Calculations on BaNa6As in R-3m (on the lattice of BaNa6Sb) with GGA-PBEsol yield a density of states within about 0.2 eV of the Fermi level of 0.523 states/eV per atom. With HSE12s, we obtain for Au₂ZnIn₃ in Pn3̄m, #224 a density of states within about 0.4 eV of the Fermi level of 0.315 states/eV per atom.